With r2SCAN, we obtain for an O atom (bonded to 1 Ga and 2 Zn; 4.00 Å from the defect) at an O vacancy holding one H (charge -1; as H on metal; the missing O was bonded to 1 Ga and 2 Zn; nearest metals Ga at 1.7 Å, Zn at 1.9 Å, Zn at 2.1 Å, Ga at 3.2 Å and Ga at 3.6 Å) in InGaZnO4 in the amorphous state (remark: not checked against measurements; a learned potential made the glass; it may ionize in a larger cell; metals trap two of the electrons, and in HSE06 such forms are almost never as stable as charge +1; without the cell's charged background, about 0.2 eV higher per unit of positive charge; with the core hole its sign may differ) an initial-state O 1s binding-energy shift (relative to its element's mean in the defect-free film) of -0.40 eV and an initial-state O 1s binding-energy shift (relative to the same atom without the defect) of -0.05 eV.